Formula	Space group	Case	Functional	Result
PtPdCu2	Fm-3m	-	r2SCAN+SOC	cell volume per atom 13.3 Å³/atom
Au7Sb3	P-1	neutral gold-on-antimony antisite defect (10-fold site), 30-atom supercell	DFT (PBEsol)	N(E) within ~0.4 eV of EF 0.386 states/eV per atom
iridium	C2/m	neutral lattice vacancy (site 2 of 2), 27-atom supercell	hybrid DFT (HSE06)	N(E) within ~0.4 eV of EF 0.824 states/eV per atom
Mo14VHf	Cmmm	neutral molybdenum vacancy (site 6 of 6), 32-atom supercell	r2SCAN+D3(BJ)-ATM	N(E) within ~0.4 eV of EF 0.606 states/eV per atom